| Compound | Space group | System | Method | Remark | Result |
|---|---|---|---|---|---|
| H interstitial in amorphous In-Ga-Zn-O (In:Ga:Zn = 1:1:2) | - | defect charge -1, H bridging Zn and In at 1.77 and 1.80 Å respectively, H to nearest O 2.60 Å | r2SCAN | a learned potential made the glass; this method's wavenumbers just missed their lab check | largest harmonic wavenumber of the hydrogen vibrations 1671 cm-1; Bader charge on H -0.42 e |
| monoclinic HfO2 | - | rhenium replacing hafnium, total magnetization (μB): 2 for q = -1, 3 for q = -2 | HSE06 | a lower electronic state was found; one charge is never the lowest (negative U); the spin is unsure; such energies were too low in their lab check | E_opt (vertical), electron photoionization to the conduction band from charge -2 2.89 eV |
| low-density non-crystalline InGaZnO4 (mass density 5.24 g/cm³) | - | O atom (bonded to 1 In, 1 Ga and 2 Zn; 3.76 Å from the defect) at interstitial H (charge +1; as a hydroxyl; nearest metals Ga at 2.5 Å, Ga at 2.6 Å, Zn at 2.6 Å, In at 2.7 Å and Ga at 2.9 Å) | LAK on r2SCAN geometries | such values missed their lab check; a learned potential made the glass | C_Q(¹⁷O) 1.84 MHz |
| the gas-phase oxidative addition IrCp(CO) + NH3 → IrH(NH2)Cp(CO) | - | - | transition-state theory with Eckart tunneling on r2SCAN-D4//ωB97X-D3(BJ) | the same calculation in ωB97M-V missed its lab check on rates; needs a change of spin, so may be far slower; overstated, as the saddle lies below the reactants; may be far slower at low pressure; strong spin-orbit coupling is left out | log10 k (k in cm³ molecule⁻¹ s⁻¹, 100 °C, singlet path, high-pressure limit) -9.3; log10 k (k in cm³ molecule⁻¹ s⁻¹, 200 °C, singlet path, high-pressure limit) -9.4; log10 k (k in cm³ molecule⁻¹ s⁻¹, 300 °C, singlet path, high-pressure limit) -9.8; log10 k (k in cm³ molecule⁻¹ s⁻¹, 400 °C, singlet path, high-pressure limit) -10.3 |
| RhSi | P21/c | r2SCAN structure, axes a < b < c | r2SCAN + Boltzmann transport with a constant mean free path | not checked against measurements | relative resistivity change in a transverse magnetic field (orbital effect, averaged over three axes, B times mean free path of 100 T nm) 0.99 %; relative resistivity change in a transverse magnetic field (orbital effect, averaged over three axes, B times mean free path of 1000 T nm) 68 %; longitudinal orbital magnetoresistance Δρ/ρ at Bℓ = 100 T nm, averaged over three axes 0.11 %; longitudinal orbital magnetoresistance Δρ/ρ at Bℓ = 1000 T nm, averaged over three axes 2.6 % |
| gas-phase dissociative electron attachment e⁻ + tBuSH → tBu + SH⁻ | - | parent molecule: tert-butanethiol | PBE0-D3(BJ)//ωB97X-D3(BJ) | not checked against measurements | reaction threshold energy from thermochemistry at 0 K 0.71 eV |
| NiSi(101)-Si (MnP prototype), flat clean surface | - | cut with its top layer 0.63 Å above the next (Si) layer, termination variant 1, primitive surface cell | LAK + Boltzmann transport | the same calculation in r2SCAN missed its lab check on pure metals | complement of the specularity parameter, 1 - p (0 for specular scattering) 0.425; surface-scattering contribution to the resistivity–thickness product per surface, thick-film limit, averaged over current directions 11.45 μΩ cm nm; dρ/d(1/t) per surface in the thick-film limit, J ∥ [010] 8.36 μΩ cm nm; dρ/d(1/t) per surface in the thick-film limit, J ∥ [10-1] 14.52 μΩ cm nm; diffuse fraction (1 − p) for the unrelaxed atomic positions, 0 for mirror-like reflection 0.420; surface-scattering contribution to the resistivity–thickness product per surface, thick-film limit, for fully diffuse scattering (p = 0) 26.93 μΩ cm nm |
| Al-doped anatase TiO2 with 2 Al substituting for Ti and 1 oxygen vacancy per 8 formula units | - | lowest arrangement found, (101) film at +2% biaxial strain, space group P-1 | LDA | not checked against measurements; for one orientation of the dopants | calculated bandgap energy 2.72 eV |
| Cl solute at the Σ7(321)[-111] STGB of fcc Rh | - | solute coverage of one atom per 0.81 nm² | RPBE | only its sign in r2SCAN was checked against measurements | Δ(2γ_int) per solute atom in the Rice-Wang model, solute at its most stable site on either fracture surface (negative = embrittling) -3.58 eV |
| gas-phase reaction Hf(NHiPr)(NMe2)3 → Hf(NMe2)3 + NHiPr | - | - | ωB97M(2)//PBE0-D3(BJ) | not checked against measurements | DH_298 (bond dissociation enthalpy) 427.8 kJ mol⁻¹ |
| intergranular diffusion of Ru_i along the (111)[1-10] symmetric tilt CSL boundary (Σ = 3) in the CsCl-type phase of RuAl | - | - | r2SCAN | not checked against measurements | defect formation energy at the boundary minus that of the same defect in bulk RuAl -3.92 eV |
| one Mo atom on free-standing graphene with a six-atom hole (one ring) whose 6 rim atoms each carry one H | - | - | HSE06+rVV10 on r2SCAN+rVV10 geometries | the same calculation in r2SCAN+rVV10 missed its lab check; a lower state that displaces an atom of the sheet isn't counted | adsorption energy at the most stable site, relative to the isolated atom (positive = bound) 0.59 eV; energy change from an adatom on the pristine sheet to the most stable site -0.32 eV |
| interstitial B in a stack of amorphous SiO2 between Mo(110) electrodes with 1.8 more O per nm² | - | 1.7 Å from the electrode's outer plane at interface 1, 8.9×10¹³ per cm² | HSE06 | one site in one model | number of electrons transferred from the defect to the electrode (Bader) 0.62; Bader charge of the B atom 1.22 e |
| Ta(NH3)F2* → Ta(NH3)F* + F* on the N-terminated ε-TaN(10-11) surface | - | - | harmonic transition-state theory on r2SCAN+rVV10//rev-vdW-DF2 | the same calculation in rev-vdW-DF2 missed its lab check on barriers | log10(kf/s⁻¹) at 200 °C 2.9; log10(kf/s⁻¹) at 300 °C 4.7; log10(kf/s⁻¹) at 400 °C 6.0; log10 of the reverse reaction rate per site in s⁻¹ at unit coverages and 300 °C 2.7 |
| e + SiF3(O2CH) → SiF2(O2CH)⁻ + F (gas-phase dissociative attachment, rearranged anion) | - | - | PBE0-D3(BJ)//ωB97X-D3(BJ) | not checked against measurements | reaction threshold energy from thermochemistry at 0 K 4.13 eV |
| an isolated pair of neutral Cu and Pd atoms | - | lowest electronic state found, relative to the separate atoms | scalar-relativistic Hartree-Fock | not checked against measurements | energy relative to the separated atoms at R = 0.3 Å 8419.7 eV; energy relative to the separated atoms at R = 0.35 Å 5655.5 eV; energy relative to the separated atoms at R = 0.4 Å 3918.7 eV; energy relative to the separated atoms at R = 0.45 Å 2817.9 eV; energy relative to the separated atoms at R = 0.5 Å 2055.1 eV; energy relative to the separated atoms at R = 0.6 Å 1066.8 eV |